DFT results

Crystal	Method	Remark	Shortest interfacial Al–Ni bond, adsorbate Al to surface Ni [Å]	Shortest bond between an Al atom of the adsorbate and an Al atom of the surface [Å]	Shortest interfacial I–Al bond, adsorbate I to surface Al [Å]	r$_{max}$(C–C), adsorbate-internal bonds [Å]	Length of the longest Al-C bond within the adsorbed species [Å]	d(Al–I) in the adsorbate [Å]
Al(EtCp)I adsorbed on Al/Ni-terminated NiAl(110)	rev-vdW-DF2	some starts fell apart, so it may be short-lived	2.38	2.87	3.08	1.53	2.19	2.77